Computed values

[HSE06 on r2SCAN geometries] amorphous InGaZnO4 (cooled at 270 K/ps), H atom (neighbours Ga at 1.53 Å (which has 3 O); nearest O at 2.58 and 2.63 Å) at an O vacancy holding one H (charge +1; as H on metal; the missing O was bonded to 1 In and 3 Zn; nearest metals Zn at 1.9 Å, Zn at 2.3 Å, In at 2.6 Å, Zn at 2.9 Å and Ga at 3.2 Å) (remark: such values missed their lab check, which had only other elements; a learned potential made the glass; includes a lasting rearrangement of the glass): quadrupole coupling C_Q of ²H = 0.090 MHz, field-gradient asymmetry η = 0.01